| crystal | symmetry | system | theory | remark | E_form [eV per atom] |
|---|---|---|---|---|---|
| LaZr2CoIr | Cmcm | - | MACE-MPA-0 (machine-learned potential) | - | -0.45 |
| Al4 Ir1 Ni2 Ru1 | #25 | - | MS2 | - | -0.75 |
| Co1 Ga1 S1 | #31 | - | r²SCAN | - | -0.32 |
| Lu1 Ni2 Sb2 Y1 | #115 | superlattice period 1 + 1 | PET-OMat-S (machine-learned potential) | - | -0.89 |
| pyrite-type MgSe2 | #205 | - | r²SCAN | - | -0.99 |
| ordered AgIn0.5Al0.5SSe | #1 | - | LDA | doubtful: it includes the strain energy of another functional's geometry | -0.53 |
| Na1 Sc1 Te2 | #113 | - | HSE06 | - | -1.25 |
| ordered Cd0.8Hg0.2Se0.2Te0.8 | #44 | - | HSE06 | - | -0.55 |